HfSnSe4, sheet by hybrid DFT (HSE06) (remark: doubtful: the step to a band edge, which was taken from another method's bands, may not hold here) => ionization potential 6.21 eV
Bi$_{2}$Sb$_{2}$Te$_{3}$Se$_{3}$, 2D sheet, -1.6% equibiaxial in-plane strain by r2SCAN+D3(BJ) => ionization potential 5.34 eV
Sn$_{3}$PbO$_{4}$, 2D sheet, uniaxially strained in-plane by +1.6%, normal to a shortest lattice vector by DFT (PBE) (remark: doubtful) => ionization potential 5.34 eV
gallium(II) telluride (GaTe), 2D sheet, uniaxially strained in-plane by +1%, normal to a shortest lattice vector by DFT (PBEsol) => ionization potential 5.04 eV
molybdenum diselenide (MoSe$_{2}$), 2D sheet by DFT (PBE) => ionization potential 5.33 eV
WMoSe$_{4}$, 2D sheet by DFT (PBE) => ionization potential 5.21 eV
Al6Te3SeS2, sheet by DFT (PBEsol) (remark: doubtful) => ionization potential 5.42 eV
BiSbS$_{3}$, 2D sheet, constrained to the BiSbSe$_{3}$ lattice by DFT (PBEsol) (remark: doubtful) => ionization potential 6.18 eV
PtPdSe$_{2}$S$_{2}$, 2D sheet, +1.6% equibiaxial in-plane strain by DFT (PBE) => ionization potential 5.43 eV
HfTiS$_{2}$Se$_{2}$, 2D sheet, +0.5% uniaxial strain along the shortest lattice vector by PW91 => ionization potential 5.65 eV
calcium hydride bromide (CaHBr), 2D sheet by DFT (PBEsol) => ionization potential 6.75 eV
Mo$_{2}$S$_{3}$Se, 2D sheet, +1% equibiaxial in-plane strain by MS2 (remark: doubtful) => ionization potential 5.74 eV
Ga4TeSeS2, sheet by DFT (LDA) (remark: doubtful) => ionization potential 5.45 eV
ScSbSeTe2, sheet, +2.4% biaxial strain in its plane by DFT (PBEsol) (remark: doubtful) => ionization potential 5.83 eV
InGaS2, sheet, -3% biaxial strain in its plane by DFT (PBEsol) (remark: doubtful) => ionization potential 6.46 eV
ZrSnS4, sheet by DFT (PBEsol) => ionization potential 6.51 eV